Task: estimate the PET-OMat-S (machine-learned potential) result for a silicon-for-bismuth substitution (SiBi) in tetragonal BiFSrZn (space group P4/nmm) (site fraction 1/8).
Answer: substitution energy 0.13 eV

Task: estimate the r2SCAN+rVV10 result for W substituting for Al (next to 8 Al and 4 Ti) in TiAl2 (space group I41/amd) (1 in 16).
Answer: substitution energy 1.08 eV

Task: estimate the r2SCAN+SOC result for a mercury-for-aluminum substitution (HgAl) in hexagonal AlSb3Zr5 (space group P63/mcm) (site fraction 1/4) (remark: doubtful: it includes the strain energy of another functional's geometry).
Answer: substitution energy 0.27 eV

Q: What does SevenNet-0 (machine-learned potential) give for an arsenic-for-cobalt substitution (AsCo) in Heusler Co2FeGe (site fraction 1/16)?
A: The substitution energy is 2.42 eV.

Q: What does PET-OMat-S (machine-learned potential) give for Ge substituting for In in InGa3N4 (space group R3m) (1 in 4)?
A: The substitution energy is -0.81 eV.

Q: What does LDA give for an iridium-for-indium substitution (IrIn) in TiAl3-type InPd3 (space group I4/mmm) (site fraction 1/8) (remark: doubtful: it includes the strain energy of another functional's geometry)?
A: The substitution energy is 2.71 eV.

Q: What does r2SCAN give for a lead-for-tin substitution (PbSn) in rhombohedral Pt2Sn3 (space group R-3c) (site fraction 1/18)?
A: The substitution energy is 0.39 eV.

Q: What does PBEsol give for a palladium-for-cobalt substitution (PdCo) in cubic AlBe4Co (space group F-43m) (site fraction 1/8)?
A: The substitution energy is -0.03 eV.

Q: What does LDA give for an arsenic-for-selenium substitution (AsSe) (site 2 of 3) in triclinic GeSe3Tl2 (space group P-1) (site fraction 1/18) (remark: doubtful: it includes the strain energy of another functional's geometry)?
A: The substitution energy is 1.54 eV.

Task: estimate the r2SCAN result for a lead-for-aluminum substitution (PbAl) (next to 3 As and 1 P) in monoclinic Al3As2Ga5P6 (space group Cm) (site fraction 1/6).
Answer: substitution energy 2.57 eV

Task: estimate the r2SCAN result for a tin-for-aluminum substitution (SnAl) in orthorhombic Al2Pd5Y (space group Fmmm) (site fraction 1/8).
Answer: substitution energy 1.50 eV

Q: What does LDA give for an antimony-for-arsenic substitution (SbAs) in tetragonal As2ScY2 (space group P4/mbm) (site fraction 1/12) (remark: doubtful: it includes the strain energy of another functional's geometry)?
A: The substitution energy is 0.98 eV.

Task: estimate the PET-OMat-S+D3(BJ) (machine-learned potential) result for a zinc-for-gallium substitution (ZnGa) (site 1 of 6) in monoclinic ordered GaTe0.5S0.5 (space group Cm) (site fraction 1/18).
Answer: substitution energy 0.32 eV

Q: What does r2SCAN give for Na substituting for Lu (site 2 of 2) in Lu2SiO5 (space group P21/c) (1 in 8)?
A: The substitution energy is 9.46 eV.

Q: What does HSE06 give for Pb substituting for Sb in Nb3Sb2Te5 (space group I-43m) (1 in 8) (remark: doubtful: it includes the strain energy of another functional's geometry)?
A: The substitution energy is 1.30 eV.

Q: What does r2SCAN give for Se substituting for Br (site 1 of 2) in Li2BrI (space group Cm) (1 in 12)?
A: The substitution energy is 2.82 eV.

Task: estimate the vdW-DF3-opt2 result for a hafnium-for-titanium substitution (HfTi) (site 6 of 6) in trigonal CNTi2 (space group P3m1) (site fraction 1/24) (remark: doubtful: it includes the strain energy of another functional's geometry).
Answer: substitution energy 0.10 eV

Task: estimate the SevenNet-0+D3(BJ) (machine-learned potential) result for N substituting for O in Ba2MgUO6 (space group Fm-3m) (1 in 18).
Answer: substitution energy 5.00 eV

Task: estimate the PBEsol result for In substituting for Ge in Ru4GeSi3 (space group P4/mmm) (1 in 4) (remark: doubtful).
Answer: substitution energy 1.17 eV

Q: What does MACE-MPA-0 (machine-learned potential) give for a hafnium-for-vanadium substitution (Hf_V) in orthorhombic VSe (vanadium(II) selenide) (space group Cmcm) (site fraction 1/16) (remark: doubtful)?
A: The substitution energy is -1.46 eV.

Task: estimate the HSE06 result for a germanium-for-gallium substitution (GeGa) in hexagonal GaSiSr (space group P-6m2) (site fraction 1/8).
Answer: substitution energy 0.52 eV

Q: What does PET-OMAD-S+D3(BJ) (machine-learned potential) give for a cadmium-for-zinc substitution (CdZn) (site 1 of 3) in triclinic ordered Hg0.5Zn0.5Te (space group P1) (site fraction 1/6)?
A: The substitution energy is 0.10 eV.

Q: What does HSE06 give for Al substituting for Ge in VMo4GeSi2 (space group C2/c) (1 in 4)?
A: The substitution energy is -0.36 eV.

Task: estimate the revTPSS result for Be substituting for Cr (12-fold site) in Cr (space group Pm-3n) (1 in 32) (remark: doubtful: it includes the strain energy of another functional's geometry).
Answer: substitution energy -0.03 eV

Q: What does r2SCAN give for a manganese-for-tantalum substitution (MnTa) (next to 3 Nb and 5 W) in trigonal ordered Ta0.75Nb0.25W2 (space group P3m1) (site fraction 1/12)?
A: The substitution energy is 0.88 eV.

Task: estimate the MACE-MPA-0 (machine-learned potential) result for an indium-for-strontium substitution (InSr) in tetragonal strontium hafnium oxide (site fraction 1/8).
Answer: substitution energy 4.78 eV

Q: What does PBEsol give for a zirconium-for-tantalum substitution (Zr_Ta) in tetragonal Pd6TaV (space group P4/mmm) (site fraction 1/4)?
A: The substitution energy is -1.48 eV.

Task: estimate the PET-OMAD-S (machine-learned potential) result for an antimony-for-arsenic substitution (SbAs) (8-fold site) in monoclinic ordered TaAs1.5P0.5 (space group C2/m) (site fraction 1/18).
Answer: substitution energy 0.83 eV

Task: estimate the HSE06 result for a platinum-for-palladium substitution (PtPd) (11-fold site) in hexagonal Pd6Si4Zr (space group P-6m2) (site fraction 1/36).
Answer: substitution energy -0.22 eV

Q: What does LDA give for Se substituting for Te in a sheet of ZrTe (1 in 18) (remark: doubtful: it includes the strain energy of another functional's geometry)?
A: The substitution energy is -0.79 eV.

Task: estimate the LDA result for P substituting for S (next to 3 W) in W3VS6Se2 (space group Imm2) (1 in 12) (remark: doubtful: it includes the strain energy of another functional's geometry).
Answer: substitution energy 2.13 eV

Task: estimate the PBEsol result for Ti substituting for Hf in HfCuGe2 (space group P4/nmm) (1 in 8).
Answer: substitution energy 0.32 eV